{"compound": "bare (-111) surface of monoclinic ZrO2", "system": "surface Zr atom (bonded to 6 O, and to N of the adsorbate; 0.8 Å below the adsorbate-free surface's top heavy atom) beside intact adsorbed SiMe2(NMe2)2, θ = 0.75 nm⁻²", "method": "r2SCAN ΔSCF on r2SCAN+rVV10 geometries", "remark": "its lab check passed, but had no case like this; less sure for a transition metal in a compound", "XPS chemical shift of Zr 3d5/2 from the substrate component [eV]": -0.14, "ΔBE_initial(Zr 3d5/2) vs. substrate peak [eV]": -0.17, "final-state component of the Zr 3d5/2 CLS (referenced to the substrate line) [eV]": 0.03}